When Al1 Pd1 Rh1 Zn1 (space group P4mm, no. 99) (at 6 gigapascals) is calculated with r2SCAN, the wavenumber of the lowest-lying optical phonon at the Brillouin zone centre (negative if imaginary) is 133.4 cm-1.
When Ag1 Au1 Ba1 F6 (space group C2, no. 5) (+4.5% [001]/[010] shear strain) is calculated with PBEsol (remark: without LO-TO splitting), the top zone-centre optical mode is 588 cm-1.
We ran MACE-MPA-0 (machine-learned potential) on Ga1 Ru6 Sn4 Zn1 (space group P6/mmm, no. 191) (remark: without LO-TO splitting) and found that its top zone-centre optical mode is 252 cm-1.
When cubic cadmium(II) sulfide (space group F-43m, no. 216) (+3% [110]/[001] shear strain) is calculated with PET-OMat-S (machine-learned potential), the strain energy per atom is 1.954 meV/atom and the τ is 0.788 GPa.
When lime (calcia) (-3% biaxial strain in (111), no Poisson relaxation) is calculated with rigid-ion Morse (force field), the strain energy per atom is 22.50 meV/atom and the mean in-plane stress (negative in compression) is -9.505 GPa.
When MoW5Co2 (space group P-4m2) is calculated with r2SCAN, the formation enthalpy is 0.17 eV per atom.
When Rh1 Sc1 Se1 (space group F-43m, no. 216) is calculated with LDA, the wavenumber of the lowest-lying optical phonon at the Brillouin zone centre (negative if imaginary) is 172.7 cm-1.
We ran PET-MAD-S 1.6 (machine-learned potential) on Au1 C2 Cu1 V4 (space group P-6m2, no. 187) and found that its formation enthalpy is -0.37 eV per atom.
We ran PBEsol on Co1 Ni1 O2 (space group R-3m, no. 166) (+2.4% equibiaxial strain in (0001)) and found that its density of electronic states g(E) within roughly 0.2 eV on either side of the Fermi level is 0.488 states/eV per atom, its mean magnitude of the group velocity on the Fermi surface is 2.191 10⁵ m/s, its strain energy per atom is 10.21 meV/atom and its mean in-plane stress (negative in compression) is 7.087 GPa.
When Nb1 Ru4 Ti2 W1 (space group P4/mmm, no. 123) is calculated with PBEsol (remark: doubtful: the cell is unstable against strain in DFT), the elastic tensor component C11 is 355.2 GPa, the elastic tensor component C12 is 173.7 GPa, the elastic tensor component C13 is 236.6 GPa, the elastic tensor component C33 is 320.4 GPa and the elastic tensor component C44 is 92.00 GPa.
When Fe1 Hf1 Ir1 Zn1 (space group F-43m, no. 216) (keeping the TiFeIrZn lattice) is calculated with r2SCAN, the ⟨dNN⟩ is 2.613 Å and the average Hf-site bond length (8 nearest neighbors) is 2.613 Å.
When BeAg2I3Br (space group Cm) is calculated with PBEsol, the formation enthalpy is -0.58 eV per atom.
When Mo2 N1 Ta1 (space group Cmmm, no. 65) is calculated with RPA@r2SCAN, the formation enthalpy is -0.24 eV per atom.
When Hf2 S6 Se2 Sn1 Zr1 (space group Cm, no. 8) is calculated with rVV10, the average volume per atom is 24.0 Å^3/atom.
We ran SevenNet-0 (machine-learned potential) on Ca3 Pb1 Se6 Sn2 (space group C2/m, no. 12) (remark: without LO-TO splitting) and found that its top zone-centre optical mode is 144 cm-1.
We ran PBEsol on Au4 P1 Si1 (space group R-3m, no. 166) and found that its formation enthalpy is 0.08 eV per atom.